Computed values

Ge-I, native Ge interstitial, total magnetic moment 0 μB for q = +2 and 1 μB for q = +1 | DD-r2SCAN (remark: one charge is never the lowest (negative U); one vibration describes it poorly; such barriers missed their lab check, and real ones can be far lower) | classical capture barrier from the configuration-coordinate curves (hole capture at charge +1): 0.07 eV
diamond cubic Si, Ge interstitial defect, μ_tot(q = +1) = 1 μB, μ_tot(q = 0) = 0 μB, q = +1 in a metastable atomic configuration | HISS (remark: one charge is never the lowest (negative U); from an extrapolated curve; such barriers missed their lab check, and real ones can be far lower) | classical capture barrier from the configuration-coordinate curves (electron capture at charge +1): 0.47 eV | classical capture barrier from the configuration-coordinate curves (hole capture at charge 0): 0.10 eV
4H-CSi, substitutional Rh impurity at the Si site, at the h site of Si, total magnetic moment 2 μ_B for q = -1 and 3 μ_B for q = -2 | HSE06 (remark: such barriers missed their lab check, and real ones can be far lower) | classical capture barrier from the configuration-coordinate curves (electron capture at charge -1): 0.03 eV | Marcus capture barrier (electron capture at charge -1): 0.03 eV
zinc-blende Si0.5Ge0.5 [F-43m, No. 216], vanadium interstitial defect, ordered compound, not a random alloy, M_tot(q = +1) = 4 μB, M_tot(q = 0) = 3 μB, q = 0 in a local, not global, energy minimum | DD-r2SCAN (remark: a lower electronic state was found; from an extrapolated curve; such barriers missed their lab check, and real ones can be far lower) | classical capture barrier from the configuration-coordinate curves (electron capture at charge +1): 0.00 eV | Marcus capture barrier (electron capture at charge +1): 0.00 eV
baddeleyite-type HfO2, substitutional C impurity at the O site, O site, CN = 3 (Hf), d_avg = 2.08 Å, M = 0 μB (q = +6), 1 μB (q = +5) | HISS (remark: it has rearranged away from the named sites; one charge is never the lowest (negative U); an unsure charge correction; the host also self-traps holes; such barriers missed their lab check, and real ones can be far lower) | classical capture barrier from the configuration-coordinate curves (hole capture at charge +5): 0.10 eV | Marcus capture barrier (hole capture at charge +5): 0.16 eV
monoclinic O2Zr, substitutional Re impurity at the Zr site, μ_tot(q = -3) = 0 μB, μ_tot(q = -4) = 1 μB, q = -3 in a metastable atomic configuration | HISS (remark: one charge is never the lowest (negative U); a lower electronic state was found; such barriers missed their lab check, and real ones can be far lower) | classical capture barrier from the configuration-coordinate curves (electron capture at charge -3): 0.02 eV | Marcus capture barrier (electron capture at charge -3): 0.02 eV
α-quartz O2Si [P3_221, No. 154], Fe interstitial defect, μ_tot(q = -1) = 3 μB, μ_tot(q = -2) = 2 μB, q = -1 in a metastable atomic configuration | DD-r2SCAN (remark: a real capture probably passes through an excited state; such barriers missed their lab check, and real ones can be far lower) | classical capture barrier from the configuration-coordinate curves (electron capture at charge -1): 0.03 eV | Marcus capture barrier (electron capture at charge -1): 0.03 eV
monoclinic GaInO4Zn [P2/m, No. 10], substitutional Pt impurity at the Ga site, cation-ordered structure, total magnetic moment 1 μB for q = +2 and 0 μB for q = +1 | DD-r2SCAN (remark: such barriers missed their lab check, and real ones can be far lower) | classical capture barrier from the configuration-coordinate curves (electron capture at charge +2): 0.97 eV | Marcus capture barrier (electron capture at charge +2): 1.17 eV | classical capture barrier from the configuration-coordinate curves (hole capture at charge +1): 0.00 eV | Marcus capture barrier (hole capture at charge +1): 0.00 eV
corundum (Al2O3), substitutional Ga impurity at the Al site, total magnetic moment 1 μB for q = +1 and 0 μB for q = 0 | DD-r2SCAN (remark: from an extrapolated curve; such barriers missed their lab check, and real ones can be far lower) | classical capture barrier from the configuration-coordinate curves (hole capture at charge 0): 0.03 eV | Marcus capture barrier (hole capture at charge 0): 0.04 eV
wurtzite GaN [P63mc], interstitial Co, net spin 3 μB at charge +2 and 2 μB at charge +1 | HISS (remark: such barriers missed their lab check, and real ones can be far lower) | classical capture barrier from the configuration-coordinate curves (electron capture at charge +2): 1.66 eV | Marcus capture barrier (electron capture at charge +2): 1.49 eV | classical capture barrier from the configuration-coordinate curves (hole capture at charge +1): 0.21 eV | Marcus capture barrier (hole capture at charge +1): 0.21 eV
beta-Ga2O3 [C2/m, No. 12], substitutional C impurity at the O site, 3-fold Ga-coordinated O site, mean distance 1.91 Å, total magnetic moment 1 μB for q = +3 and 0 μB for q = +2, metastable configuration for q = +2 | r2SCAN (remark: it has rearranged away from the named sites; one charge is never the lowest (negative U); a lower electronic state was found; the host also self-traps holes; such barriers missed their lab check, and real ones can be far lower) | classical capture barrier from the configuration-coordinate curves (hole capture at charge +2): 0.01 eV | Marcus capture barrier (hole capture at charge +2): 0.00 eV
zinc-blende GaP [F-43m], Tc on Ga's site, net spin 0 μB at charge 0 and 1 μB at charge -1 | HISS (remark: from an extrapolated curve; such barriers missed their lab check, and real ones can be far lower) | classical capture barrier from the configuration-coordinate curves (electron capture at charge 0): 0.28 eV
β-Si3N4 [P63/m], interstitial C, net spin 2 μB at charge 0 and 1 μB at charge -1 | HSE06 (remark: from an extrapolated curve; such barriers missed their lab check, and real ones can be far lower) | classical capture barrier from the configuration-coordinate curves (hole capture at charge -1): 0.33 eV
w-AlN, N vacancy, total magnetic moment 0 μB for q = +1 and 1 μB for q = 0 | HSE06 (remark: the carrier changes its orbital on the way; from an extrapolated curve; such barriers missed their lab check, and real ones can be far lower) | classical capture barrier from the configuration-coordinate curves (electron capture at charge +1): 0.05 eV
diamond (C), Ni substitutional, total magnetic moment 1 μB for q = +1 and 2 μB for q = 0 | HSE06 (remark: the spin is unsure; the carrier changes its orbital on the way; from an extrapolated curve; such barriers missed their lab check, and real ones can be far lower) | classical capture barrier from the configuration-coordinate curves (hole capture at charge 0): 1.87 eV
bixbyite In2O3 [Ia-3], vacancy of O next to interstitial H, net spin 0 μB at charge +3 and 1 μB at charge +2 | HISS (remark: one charge is never the lowest (negative U); the pair isn't bound at some charges; from an extrapolated curve; such barriers missed their lab check, and real ones can be far lower) | classical capture barrier from the configuration-coordinate curves (electron capture at charge +3): 0.00 eV | Marcus capture barrier (electron capture at charge +3): 0.00 eV
HfSiO4 [I41/amd], vacancy of Si, net spin 4 μB at charge +2 and 3 μB at charge +1, in a metastable form at charge +1 | r2SCAN (remark: the same atoms are lower as another defect; one vibration describes it poorly; from an extrapolated curve; such barriers missed their lab check, and real ones can be far lower) | classical capture barrier from the configuration-coordinate curves (hole capture at charge +1): 0.35 eV | Marcus capture barrier (hole capture at charge +1): 0.20 eV